DFT results

Calculations on monoclinic Li2H6S3O (space group Cm, #8) with rVV10 yield a bulk modulus B of 13 GPa.
Calculations on tetragonal ordered Ge0.2Si0.8C (space group I-4m2, #119) with DFT-r2SCAN yield a bulk modulus B of 219 GPa.
Calculations on rhombohedral Ba2SbCl (space group R-3m, #166) with DFT-PBEsol yield a bulk modulus B of 23 GPa.
With MACE-MPA-0 (machine-learned potential), we obtain for orthorhombic TeSO4 (space group Ima2, #46) a bulk modulus B of 34 GPa.
Calculations on trigonal Mg6Te5S (space group P31m, #157) with PET-OMat-S (machine-learned potential) yield a bulk modulus B of 36 GPa.
Calculations on triclinic MgZn3Si4As8 (space group P1, #1) with DFT-PBEsol yield a bulk modulus B of 71 GPa.
Calculations on orthorhombic ordered Mg0.25Cd0.75As2 (space group C222, #21) with PET-OMAD-S (machine-learned potential) yield a bulk modulus B of 40 GPa.
Calculations on tetragonal InY2Ag (space group P4/mmm, #123) with DFT-PBEsol yield a bulk modulus B of 70 GPa.
With DFT-HSE06, we obtain for orthorhombic Ru3Sn2Si (space group Cmmm, #65) a bulk modulus B of 221 GPa.
Calculations on monoclinic Na2SbInTe4 (space group P2/m, #10) with MACE-MPA-0 (machine-learned potential) yield a bulk modulus B of 25 GPa.
With DFT (LDA), we obtain for trigonal InGeO3 (space group P-31m, #162) a bulk modulus B of 116 GPa.
Calculations on tetragonal MoSbBi (space group I4/mmm, #139) with rVV10 yield a bulk modulus B of 49 GPa.